Task: estimate the hybrid DFT (HSE06) result for Mg2Ge2As3P [C2] (remark: doubtful: it includes the strain energy of another functional's geometry).
Answer: ΔE_mix vs. I-42d MgGeP₂ and I-42d MgGeAs₂ 2.347 meV atom⁻¹